Simulation summary

## BaSiTeO6 (No. 149)
r²SCAN results
heat of formation: -2.3 eV/atom

## ZnInGa4 (C2/m)
r²SCAN results
heat of formation: 0.1 eV/atom

## Nb6MnRh (No. 139)
r²SCAN results
heat of formation: -0.1 eV/atom

## C12H14CuF3O2 (P-1)
r2SCAN+rVV10 results
heat of formation: -0.3 eV/atom

## Cs2Au3Tl (Pmma)
r²SCAN results
heat of formation: -0.3 eV/atom

## Na2Sn3F8 (P1)
r²SCAN results
heat of formation: -2.5 eV/atom

## LaYNiRh (Amm2)
r²SCAN results
heat of formation: -0.6 eV/atom

## HfTa3Co2 (No. 42)
r²SCAN results
heat of formation: -0.2 eV/atom

## Sr7Mn4O15 (No. 14)
r2SCAN+U results
heat of formation: -2.7 eV/atom

## HfCuB (No. 63)
r²SCAN results
heat of formation: -0.6 eV/atom

## NbOBr2Cl (No. 5)
r2SCAN+rVV10 results
heat of formation: -1.7 eV/atom

## BaCdSb (No. 12)
r2SCAN+rVV10 results
heat of formation: -0.9 eV/atom